Computed values

compound, symmetry, theory, shear modulus [GPa], Young's modulus [GPa]
Cs4SnS4, "P-43n, no. 218", r2SCAN+rVV10, 6, 16